With rev-vdW-DF2, we obtain for monolayer HfSSe on monolayer GaSe, Se-Hf-S from the bottom, in AbbA CaB stacking (stacking listed bottom to top, anions in uppercase, layers strained to a common in-plane lattice constant) (remark: not checked against measurements) a VBM relative to the vacuum level above of -5.848 eV and an E_CBM − E_vac (top side) of -5.134 eV. With r2SCAN-D4//ωB97X-D3(BJ), we obtain for the reactant complex of the gas-phase protolysis WH2Cp2 + CH3CH2OH → WH2(CH3CH2O)Cp + CpH (multiplicity: singlet) (remark: not checked against measurements) an enthalpy change from the free reactants at 298 K of -30.1 kJ/mol. With RPBE//r2SCAN+rVV10, we obtain for the etch step (*N)SiF3 + HF(g) → *NH + SiF4(g) (HF breaking the last Si-N back bond, with a neighbouring group of the surface as the proton's relay; once the site has reacted with 2 HF) on amorphous Si3N4 substrate covered with NH2 at 4.3 per nm² and NH at 4.3 per nm² (scission of the 1.67 Å bond at the Si with starting bonds Si-F 1.58, 1.58, 1.58 Å and Si-N 1.67 Å, in-plane cell area 1.16 nm²) (remark: not checked against measurements; one patch of a glass that a learned potential made; one site of one small amorphous model; the surface is metastable, as it has a lower form) a reactant adsorption energy (negative if bound) of -0.40 eV and a reaction energy E_rxn (separated reactants to separated products, best of the sites sampled) of -0.52 eV. With rev-vdW-DF2, we obtain for the reaction CH3OH* → CH3O* + H* on Mo(110) precovered with 2.9 (CH3)3CN per nm² (1.75 nm² cell) (remark: not checked against measurements) a surface reaction energy ΔE, each adsorbate in its own cell of -1.67 eV. Calculations on a complex of a zirconium-for-aluminum substitution and a nitrogen vacancy defect in AlN (charge 0, spin 1, about Cs symmetry, nucleus: Al with 4 N at 1.88 to 1.90 Å, 3.31 Å from the atom with the most spin, mean of 2 alike) with DD-PBE0 on HSE06 geometries yield an atomic spin population (Voronoi partitioning) of 0.003 electrons. Calculations on O on As's site next to Si on Ga's site in zinc-blende GaAs (F-43m) (charge -1, spin 1/2, about Cs symmetry, nucleus: As with 4 Ga at 2.43 to 2.53 Å, 2.53 Å from the atom with the most spin, mean of 2 alike) with DD-PBE0 on HSE06 geometries (remark: this charge is never the stable one) yield a CQ(⁷⁵As) of -37.8 MHz and an atomic spin population (Voronoi partitioning) of 0.040 electrons. With PBEsol on HSE06 geometries, we obtain for Ge on Al's site next to Mg on Al's site in alpha-Al2O3 (R-3c) (charge -1, spin 1/2, about C3 symmetry, nucleus: Mg with 6 O at 1.95 to 2.11 Å, part of the defect, 2.72 Å from the atom with the most spin) (remark: this charge is never the stable one; the isotropic part lacks core polarization) an isotropic HFCC of magnesium-25 of 0.43 MHz and an anisotropic ²⁵Mg hyperfine coupling constant b (A∥ = a + 2b) of -0.11 MHz. With RPBE ΔSCF on r2SCAN+rVV10 geometries, we obtain for a surface Rh atom (bonded to 9 Rh, and to S of the adsorbate; 0.1 Å above the adsorbate-free surface's top heavy atom; one of 2 alike) beside reacted MeSH (split into CH3S (on Rh) and H (on Rh)) on adsorbate-free Rh(111) (surface coverage 1.01 nm⁻²) (remark: its lab check passed, but had no case like this; other products may be lower) a BE(Rh 3d5/2) relative to the Fermi edge with single-line experimental calibration of 307.05 eV and a Rh 3d5/2 chemical shift referenced to the substrate's own Rh 3d5/2 line of -0.17 eV. With HSE06 on r2SCAN geometries, we obtain for an O atom (bonded to 4 In; 3.35 Å from the defect) at an O vacancy holding one H (charge +1; as H on metal; the missing O was bonded to 3 In; nearest metals In at 2.1 Å, In at 2.2 Å, In at 2.2 Å, In at 3.0 Å and In at 3.5 Å) in amorphous In-Ga-Zn oxide (In:Ga:Zn = 4:1:1) (remark: such values missed their lab check; a learned potential made the glass) an electric quadrupole coupling constant C_Q of the O-17 nucleus of -3.42 MHz. With RPBE on r2SCAN geometries, we obtain for magnesium in an interstitial position in Ni2Si (Pnma) (remark: not checked against measurements; the whole cell distorts, so it may depend on the cell's size; it pushes an atom of Ni off its site) a solution energy of Mg relative to bulk Mg of 3.42 eV. With DFT-r2SCAN, we obtain for tungsten-doped cubic SrTiO3 (space group Pm-3m), 12.5% Ti-site substitution, 2.1×10²¹ cm⁻³ (periodic charge-neutral doping, pristine r2SCAN lattice constants) (remark: not checked against measurements) a SOC-induced change in EF − E_CBM (undoped host, rigid-band approximation, same electron concentration) of 0.009 eV. With PBEsol at r2SCAN's lattice, we obtain for a complex of a nitrogen-for-oxygen substitution and lithium in an interstitial position in ZnO (charge 0, Cs symmetry, local vibrational mode: the highest of 6, shared by the defect's Li and N) (remark: its lab check passed, but had no case like this) a harmonic vibrational wavenumber of 654 cm-1. Calculations on the band of the antisymmetric C-H stretch of CH3 bonded to N (4 modes per cell) at the reacting site after the step SiMe3(NMe2) → SiMe3* + NMe2* on bare Au(111) (1.2 nm² cell) with rev-vdW-DF2 (remark: not checked against measurements; the real surface's full reconstruction is left out; the product may have lower forms) yield an absolute IR intensity A per cell (E-field perpendicular to the surface) of 27 km/mol. Calculations on H_i defect in amorphous In-W-Zn oxide, cation ratio In:W:Zn = 3:1:2 with HISS (remark: a learned potential made the glass; not checked against measurements; single trapped electrons weren't searched, and may be lower in hybrids) yield a σ[ε(+1/-1)] across samples (lowest-energy site for each q, only the hydride for q = -1) of 0.16 eV and a standard deviation over samples of the +1/-1 transition level, between each charge's most stable site of 0.35 eV. With HSE06 on r2SCAN geometries, we obtain for a Zn atom (bonded to 4 O; 3.21 Å from the defect) at interstitial H (charge -1; as a hydroxyl; nearest metals Zn at 2.4 Å, Zn at 2.4 Å, Zn at 2.6 Å, Zn at 2.7 Å and Zn at 3.2 Å) in non-crystalline Ga-Zn oxide of metal composition Ga:Zn = 1:1 (remark: such values missed their lab check; a learned potential made the glass; metals trap two of the electrons; includes a lasting rearrangement of the glass; the sign means little, as η is near 1) a C_Q(⁶⁷Zn) of -8.1 MHz. Calculations on the reaction Zn-O-H* + SiH(NMe2)3 → Zn-O-SiH(NMe2)2* + HNMe2 (next cycle's ligand exchange; following O-H* + ZnMe2 → O-ZnMe* + CH4 and then O-ZnMe* + H2O → O-Zn(OH)* + CH4; the grafted Zn is bonded to one O and one OH of the surface) on α-cristobalite SiO2(101) with a single-silanol surface concentration of 4.9 × 10¹⁴ cm⁻² (1.63 nm² supercell) with rev-vdW-DF2//r2SCAN+rVV10 (remark: not checked against measurements; includes a rearrangement of the surface; other bonds change too; the reference surface relaxed to a lower form) yield a reactant adsorption energy (negative if bound) of -0.96 eV. With LAK ΔSCF on r2SCAN geometries, we obtain for a metal with a share of the trapped electrons at interstitial H (charge -1; with two electrons trapped on metals) in amorphous In-Ga-Zn oxide (In:Ga:Zn = 1:3:2) (remark: not checked against measurements; a learned potential made the glass; some sites include a lasting rearrangement of the glass; most sites are probably less stable than at charge +1) a 1σ spread of the Ga 2p core-level binding-energy shift over 20 sites where that atom is Ga of 0.28 eV and a 1σ spread of the Zn 2p core-level binding-energy shift over 6 sites where that atom is Zn of 0.29 eV. Calculations on a B atom (bonded to 3 C, and to 3 Ir of the surface) of intact adsorbed BMe3 on adsorbate-free Ir(111) (surface coverage 0.98 nm⁻²) with PBEsol ΔSCF on r2SCAN+rVV10 geometries (remark: its lab check passed, but had no case like this; at best metastable, as a reacted form is lower) yield a BE(B 1s) relative to the Fermi edge with single-line experimental calibration of 189.32 eV. Calculations on an O atom (bonded to 3 Al at 1.79 to 1.85 Å; 2.5 Å from the defect's centre; 5.3 Å into the amorphous Al2O3 from the other interface) at an O vacancy (charge 0; 5.2 Å into the amorphous Al2O3 from the interface) in a stack of bilayer of a-Al2O3 on top of a-In3GaZn2O8 with r2SCAN ΔSCF on HSE06 geometries (remark: atoms' shifts narrowly missed their lab check; one small model of the interface) yield an O 1s binding energy shift with respect to the same atom without the defect of 0.00 eV. Calculations on a complex of a scandium-for-hafnium substitution and an yttrium-for-hafnium substitution in m-HfO2 (charge -1, spin 1/2, about C1 symmetry, nucleus: Hf with 7 O at 2.02 to 2.21 Å, 2.17 Å from the atom with the most spin) with DFT-HSE06 (remark: this charge is never the stable one) yield an atomic spin population (Voronoi partitioning) of -0.014 electrons, a spin-up minus spin-down s occupation in the atom's PAW sphere of -0.001 electrons, a p-orbital spin population in the atom's PAW sphere of -0.001 electrons and an integrated d spin density inside the atomic PAW sphere of -0.014 electrons. Calculations on an O atom (bonded to C and Hf; accepting an H bond from N; one of 4 alike) of intact adsorbed Hf(OMe)4 on amorphous Si2N2O (NH2: 1.7 nm⁻², OH: 3.4 nm⁻², NH: 3.4 nm⁻²) (surface coverage 0.85 nm⁻²) with r2SCAN ΔSCF on r2SCAN+rVV10 geometries (remark: not checked against measurements; one small patch, and a learned potential made the glass; the surface is metastable, as it has a lower form) yield an O 1s core-level shift (CLS) from the O with bonded neighbors C and Hf in an isolated Hf(OMe)4 molecule of -0.64 eV, an initial-state part of the O 1s shift (relative to O bonded to C and Hf in gaseous Hf(OMe)4) of 0.31 eV and a final-state (screening) part of the O 1s shift (relative to O bonded to C and Hf in gaseous Hf(OMe)4) of -0.95 eV. Calculations on interstitial Co in MgZnSe2 (P-4m2) (an ordered alloy) with DD-RSH-CAM (remark: a lower state may be missing; this method missed its lab check on levels) yield a photoluminescence linewidth at 300 K for recombination of a valence-band hole with the defect in charge state +1 of 0.39 eV. Calculations on the decomposition of Al(CH3)2Cl* to Al(CH3)Cl* + CH3* on the (111) face of Al3Sc terminated by both aluminum and scandium and carrying 16.4 Al adatoms per square nanometer (surface cell area 1.16 nm²) with r2SCAN+rVV10//rev-vdW-DF2 (remark: the same calculation in rev-vdW-DF2 missed its lab check on clean surfaces' barriers; the saddle has no imaginary mode on a rigid slab; the surface itself rearranges) yield an energy of the activated complex relative to the reactant in the gas phase of -1.08 eV. With DD-RSH-CAM, we obtain for a selenium-for-fluorine substitution in CaF2 (Fm-3m) (remark: the host's gap may be too wide; this method missed its lab check) a (3+/+) defect level above the top of the valence band of 5.69 eV, a (3+/+) defect level below the bottom of the conduction band of 7.65 eV, a (+/0) defect level above the top of the valence band of 6.84 eV, a donor ionization energy (+/0) of 6.50 eV, an acceptor ionization energy (0/-) of 7.86 eV and a (0/-) defect level below the bottom of the conduction band of 5.48 eV.